Simulation summary

With DFT-LDA, we obtain for a bilayer of α-In2Se3-type Al2Te3 (fourfold side down) in AbBcA AcCbA stacking (stacking written from the bottom layer up, anion sites capitalized) (remark: not checked against measurements; rough, as the gap is nearly or fully closed) an energy relative to AbBcA BaAcB stacking of 82.94 meV per unit cell, an interlayer spacing between the facing atomic planes of 4.147 Å and an electrostatic potential step (vacuum above minus below) of -2054.4 mV.